DFT results

DFT-r2SCAN predicts that the yttrium niobium ruthenium boride YNb$_2$Ru$_5$B$_2$ (#65) has a states at the Fermi level per eV per atom of its element (Y 4d) of 0.19, a states at the Fermi level per eV per atom of its element (Nb 4d) of 0.50, a states at the Fermi level per eV per atom of its element (Ru 4d) of 0.32 and a states at the Fermi level per eV per atom of its element (B 2p) of 0.13.
DFT-r2SCAN predicts that Y3NiAg2In3 (P-62m) has a states at the Fermi level per eV per atom of its element (Y 4d) of 0.84, a states at the Fermi level per eV per atom of its element (Ni 3d) of 0.43, a states at the Fermi level per eV per atom of its element (Ag 4d) of 0.050, a states at the Fermi level per eV per atom of its element (In 5s) of 0.027 and a states at the Fermi level per eV per atom of its element (In 5p) of 0.49.